Simulation summary

* monoclinic ordered CdSe0.75Te0.25 in Cm, no. 8, (100) biaxial strain, ε = +2.4%: r²SCAN CBM effective mass 0.09 m₀
* HgZn4SeTe4 in Cm, at 3 GPa: PBEsol CBM effective mass 0.07 m₀
* Cd2ZnSSe2 in Cmc21, -2.4% uniaxial strain along [100]: mBJ CBM effective mass 0.20 m₀
* triclinic C3H5N9 in P-1, no. 2, (001) biaxial strain, ε = +2%: r²SCAN CBM effective mass 2.42 m₀
* MgMnTeO6 in P312, at 2 GPa: r²SCAN (remark: not the ground state) CBM effective mass 1.02 m₀
* triclinic C12H16Cl4N2O6Pt in P-1, no. 2: optB88-vdW CBM effective mass 2.31 m₀
* hawleyite (CdS): r2SCAN+D4 CBM effective mass 0.15 m₀; vs experiment: CdS (phase not stated): electron mass 0.2 m_e (isotropic)
* MgZnO2 in C2/m, at 8 GPa: r²SCAN CBM effective mass 0.31 m₀
* trigonal CsCdCoH6 in P312, no. 149, at 3 gigapascals: LDA CBM effective mass 0.93 m₀
* CsBe2I5 in C2: AM05 CBM effective mass 0.44 m₀
* trigonal AlAsSiS in P3m1, no. 156, (0001) biaxial strain, ε = -1%: rMGGAC CBM effective mass 0.60 m₀
* C4H9N7 in P21/m, at 6 GPa: rVV10 CBM effective mass 2.82 m₀
* tetragonal Ca2Ag2STeF2 in P4mm, no. 99: rev-vdW-DF2 CBM effective mass 0.28 m₀
* orthorhombic ordered Mg0.2Hg0.2Zn0.6Te in Imm2, no. 44: rSCAN CBM effective mass 0.10 m₀
* ZrS3 in P21/m, +6.75% shear strain between [001] and [010]: r²SCAN CBM effective mass 0.71 m₀
* monoclinic C8H18N2Te4 in C2/m, no. 12, (100) biaxial strain, ε = +0.75%: r2SCAN+D3(BJ) CBM effective mass 1.28 m₀
* GdOH in R-3m, +3% biaxial strain in the (0001) plane, other dimensions held: r²SCAN CBM effective mass 1.07 m₀
* BaSrCl4 in P4/mmm, +2.4% biaxial strain in the (110) plane, other dimensions held: r²SCAN CBM effective mass 0.51 m₀
* scheelite-type YVO4 in I4_1/a, no. 88, -3% strain applied along the [001] axis: TM (remark: doubtful) CBM effective mass 3.22 m₀
* tetragonal Ca2PbO4 in I4/mmm, no. 139, fixed Ca2ZrO4 cell: PBEsol CBM effective mass 0.42 m₀
* triclinic C6H14F2N2O10Sn2 in P-1, no. 2, at 2 gigapascals: HSE06 (remark: doubtful) CBM effective mass 1.80 m₀
* monoclinic C7H4NiO2S7 in C2/c, no. 15, at 4 gigapascals: TASK CBM effective mass 2.70 m₀
* C18H16O4S2 in P21/c, at 2 GPa: r2SCAN+D3(BJ) (remark: doubtful: the cell isn't fully relaxed) CBM effective mass 7.26 m₀
* ilmenite-type CaSnO3, (0001) biaxial strain, ε = -3%: PBEsol CBM effective mass 0.38 m₀